We ran r2SCAN+rVV10 on rubidium scandium protactinium telluride (Rb₃Sc₃PaTe₈) (space group R-3m) and found that its calculated VBM–CBM gap is 0.49 eV.

We ran r2SCAN on ordered Sr₀.₅Ca₀.₅ (space group P4/nmm) and found that its Re ε_r at 633 nm wavelength is -8.9 and its imaginary dielectric function ε_2(633 nm) is 4.7.

We ran r2SCAN on the La-Co compound La₅Co₂ (space group C2/c) and found that its zz component of the Co electric-field-gradient tensor in its principal axis system is 11.2 ×10²¹ V/m², its EFG asymmetry parameter η at the Co site is 0.13, its magnitude of C_Q(Co) is 114 MHz and its Co NQR frequency ν_NQR (highest line) is 24.4 MHz.

When Ca₃Na₆P₄S₁₆ (space group R3m) is calculated with r2SCAN, the magnitude of C_Q(Ca) is 2.79 MHz and the Ca NQR frequency ν_NQR (highest line) is 0.553 MHz.

We ran r2SCAN+rVV10 on cesium rubidium silver phosphide (CsRbAgP) (space group Ama2) and found that its V/N is 32.3 Å³ per atom.

When the Hf-Fe-Pd-Bi compound Hf₂FePdBi₂ (space group I-42d) is calculated with r2SCAN + SOC, the VB spin splitting is 0.00 meV, the spin-splitting parameter α of the valence band is 0.08 eV Å and the conduction-band spin splitting is 0.00 meV.

We ran r2SCAN on the Cr-Rh-Pt compound CrRhPt₂ (space group P4/mmm) and found that its stiffness matrix element C11 is 364 GPa, its stiffness matrix element C12 is 172 GPa, its stiffness matrix element C13 is 174 GPa, its stiffness matrix element C33 is 361 GPa, its stiffness matrix element C44 is 147 GPa and its stiffness matrix element C66 is 149 GPa.

We ran r2SCAN on the Y-Mg-Al compound Y₆MgAl₃ (space group P2₁/m) and found that its first-neighbor distance r(Y–Al) is 3.04 Å, its first-neighbor distance r(Y–Mg) is 3.13 Å and its nearest-neighbour Y–Y distance is 3.14 Å.